Within r²SCAN, Nb3Ni (No. 65) is found to have a C44 of 63.1 GPa, a C55 of 72.7 GPa and a C66 of 54.3 GPa.
Within r²SCAN+rVV10, SrGeTe3 (No. 14) is found to have a ΔE_hull of 88 meV/atom, a cohesive energy of 3.46 eV atom⁻¹, a volumetric mass density of 5.01 g/cm^3 and a ΔE_f with SOC of -0.753 eV atom⁻¹.
LaCu2Au (No. 63) was studied in r²SCAN, where its ΔH_f equals -0.40 eV atom⁻¹.
YZnGe (No. 194) was studied in r²SCAN, where its color coordinate L* equals 77, its colour parameter a* equals 0.00, its b* equals 3 and its C*_ab equals 3.
CoNiCuGe2 (No. 51) was studied in r²SCAN, where its plasma frequency equals 3.24 eV, its Fermi velocity v_F (rms) equals 3.43 ×10⁵ m/s, its ρλ equals 18.0 ×10⁻¹⁶ Ω m², its minimum plasma energy ħω_p equals 2.64 eV, its maximum plasma frequency equals 3.55 eV and its resistivity scaling figure of merit ρλ for the best axis equals 15.6 ×10⁻¹⁶ Ω m².
C28H18Br4CuF2N2O2 (No. 5) was studied in r²SCAN+rVV10, where its magnetization equals 0.018 T.
Within r²SCAN, YTiRuSi2 (No. 119) is found to have a ΔH_f of -0.89 eV atom⁻¹.
Within r²SCAN+U shifted to the HSE06 gap, MnScWO6 (No. 102) is found to have a refractive index at 589 nm (E ⊥ c) of 2.29 and a real part of the refractive index for E ∥ c at 589 nm of 2.48.
Na4CoIr3S8 (No. 166) was studied in r²SCAN, where its effective mass of electrons in the (001) plane equals 0.69 m_e and its electron effective mass along c equals 0.98 m_e.
Hf2NbAl (No. 123) was studied in r²SCAN, where its C11 equals 151 GPa, its C12 equals 123 GPa, its C13 equals 93.6 GPa, its C33 equals 164 GPa, its C44 equals 78.2 GPa and its C66 equals 74.5 GPa.
Within r²SCAN+rVV10, C8H10N4O2 (P21/c) is found to have a shortest H–O distance of 0.99 Å, a shortest H–N distance of 1.01 Å, a shortest C–H distance of 1.08 Å, a shortest C–N distance of 1.30 Å and a smallest carbon–carbon separation d_min of 1.38 Å.
K2MgRuH6 (P-3m1) was studied in r²SCAN, where its ΔE_hull equals 0.0 meV/atom, its cohesive energy equals 2.78 eV atom⁻¹ and its volumetric mass density equals 2.34 g/cm^3.